Calculated properties

HISS predicts that a v_O center in hafnium(IV) silicate (I4₁/amd) (net magnetization 0 μB (q = -2), 1 μB (q = -3)) (remark: the spin is unsure; this method missed its lab check) has a charge-state transition level (-2/-3) referenced to the VBM of 7.54 eV and a charge-state transition level (-2/-3) under the CBM of 0.67 eV.
B3LYP-D4/C-PCM predicts that the aqueous cleavage of the Si-Br bond of Si(SiH3)3-Br (a cluster model of silicon after a halogen's etch) by HF (2 further explicit waters, etchant at 1 mol/L, associative path) (remark: this method missed its lab check) has a ΔG(lower → upper point) at T = 25 °C using the barrier-determining pair from ωB97M-V of 63.6 kJ/mol.
DFT (LDA) gives Y-substituted polar orthorhombic Hf₀.₅Zr₀.₅O₂ with Y on 6.25% of cation sites and 1.56% of the O sites vacant to compensate it ((111) film, 0% epitaxial strain, one Hf₁₅Zr₁₅Y₂O₆₃ SQS supercell) (remark: not checked against measurements) a cell parameter a of 5.201 Å, a unit-cell edge b of 5.015 Å and a c-axis lattice parameter of 5.049 Å.
HSE06 (partly with r2SCAN force constants) + T-matrix and Boltzmann transport predicts that a Ge_Al center in sapphire (aluminum(III) oxide) (1E20 defects/cc, defect charge +1, free-carrier scattering off) (remark: the same calculation in r2SCAN missed its lab check on dopants that give free carriers) has a mean rate of pure mass-difference scattering of phonons by defects at 2 THz of 0.25 ns⁻¹, a mean rate of pure mass-difference scattering of phonons by defects at 3 THz of 1.7 ns⁻¹, a mean rate of pure mass-difference scattering of phonons by defects at 4 THz of 8.5 ns⁻¹, a mean rate of pure mass-difference scattering of phonons by defects at 6 THz of 140 ns⁻¹, a mean rate of pure mass-difference scattering of phonons by defects at 8 THz of 84 ns⁻¹ and a mean rate of pure mass-difference scattering of phonons by defects at 12 THz of 38 ns⁻¹.